[SevenNet-l3i5+D3(BJ) (machine-learned potential)] ordered Mg0.6Zn0.4O (R-3m): lowest optical phonon at the zone centre (negative if imaginary) = 97.64 cm⁻¹
[GFN1-xTB (tight binding)] cubic InN, -2.4% biaxial strain in the (001) plane, other dimensions held: lowest optical phonon at the zone centre (negative if imaginary) = 448.2 cm⁻¹
[LDA] Zr2CaSrO6 (Imm2): lowest optical phonon at the zone centre (negative if imaginary) = -42.77 cm⁻¹, mean electronic relative permittivity = 4.667, long-wavelength refractive index (mean over directions) = 2.160
[GGA-PBEsol] AlGa5P6 (C222), +2.4% biaxial strain in the (001) plane, other dimensions held: lowest optical phonon at the zone centre (negative if imaginary) = 96.99 cm⁻¹, mean electronic relative permittivity = 10.60, long-wavelength refractive index (mean over directions) = 3.256
[GGA-PBEsol] Al2InScN4 (P3m1), -1% biaxial strain in the (10-10) plane: lowest optical phonon at the zone centre (negative if imaginary) = 73.38 cm⁻¹, mean electronic relative permittivity = 5.939, long-wavelength refractive index (mean over directions) = 2.437
[GGA-PBEsol] YLuO3 (P3m1): lowest optical phonon at the zone centre (negative if imaginary) = 122.7 cm⁻¹, mean electronic relative permittivity = 4.440, long-wavelength refractive index (mean over directions) = 2.107, birefringence (extraordinary less ordinary index) = -0.036
[rVV10] hexagonal GeSb4Te7 (P-3m1), +2.4% biaxial strain in the (0001) plane: lowest optical phonon at the zone centre (negative if imaginary) = -46.57 cm⁻¹
[MACE-MPA-0 (machine-learned potential)] Mg3HgSeSTe2 (P3m1): lowest optical phonon at the zone centre (negative if imaginary) = 27.89 cm⁻¹
[MACE-MPA-0 (machine-learned potential)] SnCoAg2 (Pm): lowest optical phonon at the zone centre (negative if imaginary) = 55.53 cm⁻¹
[r²SCAN] cubic SrZrO3 (Pm-3m): lowest optical phonon at the zone centre (negative if imaginary) = -63.01 cm⁻¹
[vdW-DF-cx] Ca2N (R-3m): lowest optical phonon at the zone centre (negative if imaginary) = 173.9 cm⁻¹
[PET-MAD-S 1.6 (machine-learned potential)] InGaN2 (P3m1), +1.5% biaxial strain in the (10-10) plane, other dimensions held: lowest optical phonon at the zone centre (negative if imaginary) = 111.9 cm⁻¹
[GGA-PBEsol] NbTa2 (P-3m1): lowest optical phonon at the zone centre (negative if imaginary) = 96.56 cm⁻¹
[GFN1-xTB (tight binding)] Ge3Si (P-4m2), +3% shear strain between [100] and [001]: lowest optical phonon at the zone centre (negative if imaginary) = 70.11 cm⁻¹
[PET-OMAD-S (machine-learned potential)] AlW6 (Fmmm): lowest optical phonon at the zone centre (negative if imaginary) = -49.62 cm⁻¹
[GGA-PBEsol] ordered Na2S0.5Se0.5 (P4/mmm), +2% biaxial strain in the (001) plane: lowest optical phonon at the zone centre (negative if imaginary) = 109.0 cm⁻¹
[PBEsol+D3(BJ)] Bi2Te2S (R-3m), +3.6% biaxial strain in the (0001) plane: lowest optical phonon at the zone centre (negative if imaginary) = 45.82 cm⁻¹
[GGA-PBE] ordered GeS0.5Se0.5 (R-3m): lowest optical phonon at the zone centre (negative if imaginary) = -104.4 cm⁻¹
[PET-OMat-S (machine-learned potential)] YScN2 (R-3m): lowest optical phonon at the zone centre (negative if imaginary) = 116.1 cm⁻¹
[r²SCAN] chalcopyrite AgInSe2 (I-42d), +2% biaxial strain in the (001) plane: lowest optical phonon at the zone centre (negative if imaginary) = 25.12 cm⁻¹
[PET-OMat-S (machine-learned potential)] HfMoS5 (I4mm): lowest optical phonon at the zone centre (negative if imaginary) = -74.91 cm⁻¹
[r²SCAN] LaN (P6_3mc), on the lattice of AcN: lowest optical phonon at the zone centre (negative if imaginary) = 92.77 cm⁻¹
[GGA-PBEsol] ScTaO4 (I-4m2): lowest optical phonon at the zone centre (negative if imaginary) = 108.9 cm⁻¹, mean electronic relative permittivity = 4.804, long-wavelength refractive index (mean over directions) = 2.192, birefringence (extraordinary less ordinary index) = -0.087
[SevenNet-0 (machine-learned potential)] ordered Hf0.2Zr0.8Se2 (I4/m): lowest optical phonon at the zone centre (negative if imaginary) = 46.67 cm⁻¹
[rigid-ion Morse (force field)] Zr2CaBaO6 (Fm-3m): lowest optical phonon at the zone centre (negative if imaginary) = -150.9 cm⁻¹
[GGA-PBE] Zn4Hg4S7Se (P3m1), -4.5% uniaxial strain along [0001]: lowest optical phonon at the zone centre (negative if imaginary) = 15.82 cm⁻¹
[SevenNet-0+D3(BJ) (machine-learned potential)] Hf5SiN8 (F-43m): lowest optical phonon at the zone centre (negative if imaginary) = 68.32 cm⁻¹
[PET-OMat-S (machine-learned potential)] AlGaPSb (R3m): lowest optical phonon at the zone centre (negative if imaginary) = 40.10 cm⁻¹
[SevenNet-l3i5 (machine-learned potential)] PtCoCu2 (R3m): lowest optical phonon at the zone centre (negative if imaginary) = 59.39 cm⁻¹
[LDA] Ga3Y (Pm-3m): lowest optical phonon at the zone centre (negative if imaginary) = 99.98 cm⁻¹
[GFN1-xTB (tight binding)] WZ InAs, +0.5% biaxial strain in the (0001) plane: lowest optical phonon at the zone centre (negative if imaginary) = 15.71 cm⁻¹
[rVV10] ordered Mo0.5W0.5Te2 (P-6m2): lowest optical phonon at the zone centre (negative if imaginary) = 21.97 cm⁻¹